Task: estimate the optB88-vdW//r²SCAN+rVV10 result for the reaction [C5H7O2]* + HfCp2Cl2 → Cl* + [C5H7O2]Hf(C5H5)2Cl* (HfCp2Cl2 = dichlorobis(cyclopentadienyl)hafnium) at a full inhibitor layer of acetylacetone (enol) (bound by Hacac → C5H7O2* + ½ H2; 2.7 per nm²) on W (110), bare (A = 1.48 nm² per cell) (remark: not checked against measurements; an unconfirmed saddle).
Answer: energy of the transition state with respect to the separated reactants 1.48 eV and E_TS − E_IS, with the adsorbed state as initial state (IS) 2.14 eV

Task: estimate the HSE06-D3(BJ)//r²SCAN+rVV10 result for the reaction O-H* + Hf(MeCp)2Me(OMe) → O-Hf(MeCp)2(OMe)* + CH4 (Hf(MeCp)2Me(OMe) = methoxo(methyl)bis(methylcyclopentadienyl)hafnium) at a full inhibitor layer of butylphosphonic acid (bound by BuPO3H2 + OH* → PC4H10O3* + H2O; 3.3 per nm²) on amorphous HfO2 with 6.7 OH per nm² (1.19 nm² cell) (remark: not checked against measurements; a spectator ligand has slipped on or left its metal; an unconfirmed saddle; one patch of a glass that a learned potential made).
Answer: energy of the transition state with respect to the separated reactants 1.74 eV, E_TS − E_IS, with the adsorbed state as initial state (IS) 2.66 eV and TS energy on the inhibited surface relative to that on the uninhibited surface, each at its best site 2.40 eV

Q: What does r²SCAN+rVV10 give for the reaction Ru(acac)2(CO)2 → Ru(acac)2(CO)* + CO (Ru(acac)2(CO)2 = bis(acetylacetonato)dicarbonylruthenium) at a full inhibitor layer of (dimethylamino)trimethylsilane (bound by SiMe3(NMe2) + H* → SiC3H9* + C2H7N; 2.8 per nm²) on amorphous SiO2 with 4.1 OH per 100 Å² of surface (A = 1.45 nm² per cell) (remark: not checked against measurements; a higher saddle may lie on the way; from a constrained structure, not a true saddle; one patch of a glass that a learned potential made; the slab has a lower form)?
A: The energy of the transition state with respect to the separated reactants is 2.37 eV, the E_TS − E_IS, with the adsorbed state as initial state (IS) is 3.18 eV and the TS energy on the inhibited surface relative to that on the uninhibited surface, each at its best site is 1.56 eV.

Task: estimate the HSE06-D3(BJ)//r²SCAN+rVV10 result for the reaction Ru(tmm)(CO)3 → Ru(tmm)(CO)2* + CO (Ru(tmm)(CO)3 = tricarbonyl(trimethylenemethane)ruthenium) at a full inhibitor layer of bis(dimethylamino)dimethylsilane (bound by SiMe2(NMe2)2 + H* → SiC4H12N* + C2H7N; 1.8 per nm²), less one molecule per cell, on amorphous Al2O3 with 7.2 OH per 100 Å² of surface (A = 1.11 nm² per cell) (remark: not checked against measurements; an unconfirmed saddle; one patch of a glass that a learned potential made; the slab has a lower form).
Answer: energy of the transition state with respect to the separated reactants 0.84 eV, E_TS − E_IS, with the adsorbed state as initial state (IS) 1.69 eV and TS energy on the inhibited surface relative to that on the uninhibited surface, each at its best site 0.09 eV

Task: estimate the rev-vdW-DF2//r²SCAN+rVV10 result for the reaction Ru(EtCp)(NC4H4) → C11H12NRu* + H* (by C-H scission; Ru(EtCp)(NC4H4) = (ethylcyclopentadienyl)(pyrrolyl)ruthenium) at a full inhibitor layer of (dimethylamino)trimethylsilane (bound by SiMe3(NMe2) → SiC5H14N* + ½ H2; 1.9 per nm²) on Ru (0001), bare (A = 1.57 nm² per cell) (remark: not checked against measurements; the inhibitors move aside, over an unknown barrier; the top may be a constrained point on the way into the layer).
Answer: energy of the transition state with respect to the separated reactants 0.07 eV and TS energy on the inhibited surface relative to that on the uninhibited surface, each at its best site 3.14 eV

Q: What does optB88-vdW//r²SCAN+rVV10 give for the reaction Hf(NMe2)4 → C8H23HfN4* + H* (by C-H scission; Hf(NMe2)4 = tetrakis(dimethylamido)hafnium) at a full inhibitor layer of 3-hexyne (bound by hexyne → C6H9* + ½ H2; 3.3 per nm²) on Mo (110), bare (A = 1.54 nm² per cell) (remark: not checked against measurements)?
A: The energy of the transition state with respect to the separated reactants is 1.61 eV, the E_TS − E_IS, with the adsorbed state as initial state (IS) is 2.53 eV and the TS energy on the inhibited surface relative to that on the uninhibited surface, each at its best site is 4.39 eV.

Task: estimate the rev-vdW-DF2//r²SCAN+rVV10 result for the reaction [C5H4N]* + Hf(NEtMe)4 → NEtMe* + [C5H4N]Hf(NEtMe)3* (Hf(NEtMe)4 = tetrakis(ethylmethylamido)hafnium) at a full inhibitor layer of pyridine (bound by pyridine → C5H4N* + ½ H2; 4.7 per nm²), less one molecule per cell, on bare Cu(111) (1.48 nm² cell) (remark: not checked against measurements; a surface atom is drawn up, over an unknown barrier; from a constrained structure, not a true saddle).
Answer: energy of the transition state with respect to the separated reactants 2.04 eV and E_TS − E_IS, with the adsorbed state as initial state (IS) 2.93 eV

Task: estimate the optB88-vdW//r²SCAN+rVV10 result for the reaction [C4H10O3P]H* + Hf(NMe2)4 → [C4H10O3P]Hf(NMe2)3* + HNMe2 (Hf(NMe2)4 = tetrakis(dimethylamido)hafnium) at a full inhibitor layer of butylphosphonic acid (bound by BuPO3H2 + OH* → PC4H10O3* + H2O; 3.4 per nm²) on amorphous TiO2 with 4.1 OH per 100 Å² of surface (A = 1.46 nm² per cell) (remark: not checked against measurements; from a constrained structure, not a true saddle; one patch of a glass that a learned potential made).
Answer: energy of the transition state with respect to the separated reactants -1.44 eV

Q: What does optB88-vdW//r²SCAN+rVV10 give for the reaction Mo(CO)6 → Mo(CO)5* + CO at a full inhibitor layer of HCOOH (bound by HCOOH + NH2* → CHO2* + NH3; 4.3 per nm²) on a-Si3N4 surface bearing 4.3 NH2 groups and 4.3 NH groups per nm² (A = 1.16 nm² per cell) (remark: not checked against measurements; an unconfirmed saddle; its edge-sharing tetrahedra may be unusually reactive; one patch of a glass that a learned potential made; the slab has a lower form)?
A: The energy of the transition state with respect to the separated reactants is 0.59 eV, the E_TS − E_IS, with the adsorbed state as initial state (IS) is 1.30 eV and the TS energy on the inhibited surface relative to that on the uninhibited surface, each at its best site is 0.16 eV.

Task: estimate the PBE0-D3(BJ) on r²SCAN+rVV10 geometries result for the reaction Si-O + HCl → Si-Cl + H-O of one molecule with one Si-O bond in amorphous phosphosilicate with a 1:8 phosphorus-to-silicon atom ratio (represented by Si32P4O74) (attack on Si bonded to 4 O, cleaving one typical 1.61 Å bond to O that bridges 2 Si at 158°) (remark: barely checked against measurements; the glass is a bond-switching model; probably about 0.2 eV too low, to judge by coupled cluster on molecules).
Answer: TS energy (relative to the isolated molecule and bare glass) 1.91 eV and activation energy E_a from the lowest-energy pre-reaction state at the bond 2.22 eV

Q: What does optB88-vdW//r²SCAN+rVV10 give for the reaction O-H* + Ru(tmm)(CO)3 → O-Ru(CO)3(tmm·H)* (Ru(tmm)(CO)3 = tricarbonyl(trimethylenemethane)ruthenium) at a full inhibitor layer of acetic acid (bound by AcOH + OH* → C2H3O2* + H2O; 5.7 per nm²), less one molecule per cell, on native oxide of Co metal (wurtzite CoO(0001) model, 5.7 bridging OH groups per nm²) (A = 1.40 nm² per cell) (remark: not checked against measurements; a higher saddle may lie on the way; an unconfirmed saddle; this method nearly closes the oxide's gap)?
A: The energy of the transition state with respect to the separated reactants is 0.59 eV, the E_TS − E_IS, with the adsorbed state as initial state (IS) is 1.46 eV and the TS energy on the inhibited surface relative to that on the uninhibited surface, each at its best site is 0.43 eV.

Q: What does r²SCAN+rVV10 give for the reaction [C5H14NSi]* + MoO2Cl2 → Cl* + [C5H14NSi]MoO2Cl* at a full inhibitor layer of (dimethylamino)trimethylsilane (bound by SiMe3(NMe2) → SiC5H14N* + ½ H2; 1.8 per nm²) on Pt (111), bare (A = 1.67 nm² per cell) (remark: not checked against measurements; the top may be a constrained point on the way into the layer)?
A: The energy of the transition state with respect to the separated reactants is -0.34 eV.

Task: estimate the rev-vdW-DF2//r²SCAN+rVV10 result for the reaction [C2H3O2]* + Ru(dmbd)(CO)3 → [C2H3O2]Ru(dmbd)(CO)2* + CO (Ru(dmbd)(CO)3 = tricarbonyl(2,3-dimethylbutadiene)ruthenium) at a full inhibitor layer of acetic acid (bound by AcOH → C2H3O2* + ½ H2; 5.6 per nm²) on clean (100) surface of TiN (A = 1.78 nm² per cell) (remark: not checked against measurements; from a constrained structure, not a true saddle).
Answer: energy of the transition state with respect to the separated reactants 4.12 eV

Q: What does HSE06-D3(BJ)//r²SCAN+rVV10 give for the reaction O-H* + MoCl5 → O-MoCl4* + HCl at a full inhibitor layer of (dimethylamino)trimethylsilane (bound by SiMe3(NMe2) + H* → SiC3H9* + C2H7N; 2.8 per nm²), less one molecule per cell, on Cu2O(100) surface bearing 5.6 bridging OH groups per nm², representing the native oxide of copper (A = 1.43 nm² per cell) (remark: not checked against measurements; its electronic state is in doubt)?
A: The energy of the transition state with respect to the separated reactants is -1.15 eV, the E_TS − E_IS, with the adsorbed state as initial state (IS) is 1.01 eV and the TS energy on the inhibited surface relative to that on the uninhibited surface, each at its best site is 0.85 eV.